Calculated properties

r2SCAN + spin-orbit coupling run on InHgCsF6 (Imma) finished: valence spin splitting = 0.00 meV, valence spin splitting coefficient α = 0.00 eV Å, conduction spin splitting = 0.00 meV, conduction spin splitting coefficient α = 0.00 eV Å
r2SCAN + spin-orbit coupling run on ZnCaSrP2 (Cmc21) finished: valence spin splitting = 0.00 meV, valence spin splitting coefficient α = 0.16 eV Å, conduction spin splitting = 0.00 meV
r2SCAN + spin-orbit coupling run on C20H36N2O4 (P-1) finished: valence spin splitting = 0.00 meV, valence spin splitting coefficient α = 0.00 eV Å, conduction spin splitting = 0.00 meV, conduction spin splitting coefficient α = 0.00 eV Å
r2SCAN + spin-orbit coupling run on Li10N3Cl (P-6m2) finished: valence spin splitting = 9 meV, conduction spin splitting = 0.00 meV
r2SCAN + spin-orbit coupling run on iridium(III) fluoride (Fd-3m) finished: valence spin splitting = 0.00 meV, valence spin splitting coefficient α = 0.00 eV Å, conduction spin splitting = 0.00 meV, conduction spin splitting coefficient α = 0.00 eV Å
r2SCAN + spin-orbit coupling run on KNa2NbBr8 (P-1) finished: valence spin splitting = 0.00 meV, valence spin splitting coefficient α = 0.00 eV Å, conduction spin splitting = 0.00 meV, conduction spin splitting coefficient α = 0.00 eV Å
r2SCAN + spin-orbit coupling run on TlAgS2O8 (C2/m) finished: valence spin splitting = 0.00 meV, valence spin splitting coefficient α = 0.00 eV Å, conduction spin splitting = 0.00 meV, conduction spin splitting coefficient α = 0.00 eV Å
r2SCAN + spin-orbit coupling run on PdCaO3 (P6322) finished: valence spin splitting = 89 meV, valence spin splitting coefficient α = 0.46 eV Å, conduction spin splitting = 7 meV